compound, space group, case, method, remark, D(E) averaged from about 0.2 eV below to about 0.2 eV above EF [states/eV per atom]
Ni2AgCuIn8, "P422, #89", "(110) surface plane, 9.3 Å thick film", r2SCAN+rVV10, doubtful, 0.508
CaZn2GaAl, "Imm2, #44", "(100) surface plane, 8.1 Å thick film", hybrid DFT (HSE06), doubtful, 0.310
Hf4ZrC2N3, "C2/m, #12", -, optB88-vdW, -, 0.235
SrPdAuAs2, "P4/nmm, #129", -, r2SCAN+rVV10, -, 0.280